First-principles data

With ωB97M-V//ωB97X-D3(BJ), we obtain for gaseous Mo(NtBu)2H (name: bis(tert-butylimido)hydridomolybdenum) a proportion of Mo 4d character in the vertically ionised molecular orbital of 60 %, a proportion of N 2p character in the vertically ionised molecular orbital of 18 %, a proportion of Mo 5s character in the vertically ionised molecular orbital of 12 %, a fraction of the orbital vacated by vertical ionization not spanned by the occupied free-atom shells of 5 % and a root-mean-square orbital radius r$_{rms}$ of the electron removed by vertical ionization of 1.6 Å.
Calculations on gaseous MoO2Cl (name: chlorodioxomolybdenum) with ωB97M-V//ωB97X-D3(BJ) yield a proportion of Mo 4d character in the vertically ionised molecular orbital of 57 %, a proportion of O 2p character in the vertically ionised molecular orbital of 19 %, a proportion of Mo 5s character in the vertically ionised molecular orbital of 16 %, a fraction of the orbital vacated by vertical ionization not spanned by the occupied free-atom shells of 5 % and a root-mean-square orbital radius r$_{rms}$ of the electron removed by vertical ionization of 1.4 Å.
Calculations on gaseous MoBr (name: molybdenum monobromide) with ωB97M-V//ωB97X-D3(BJ) yield a proportion of Mo 4d character in the vertically ionised molecular orbital of 48 %, a proportion of Mo 5s character in the vertically ionised molecular orbital of 43 %, a proportion of Br 4p character in the vertically ionised molecular orbital of 6 % and a root-mean-square orbital radius r$_{rms}$ of the electron removed by vertical ionization of 1.6 Å.
With ωB97M-V//ωB97X-D3(BJ), we obtain for gaseous MoO2Et (name: ethyldioxomolybdenum) a proportion of Mo 4d character in the vertically ionised molecular orbital of 62 %, a proportion of O 2p character in the vertically ionised molecular orbital of 18 %, a proportion of Mo 5s character in the vertically ionised molecular orbital of 11 % and a root-mean-square orbital radius r$_{rms}$ of the electron removed by vertical ionization of 1.5 Å.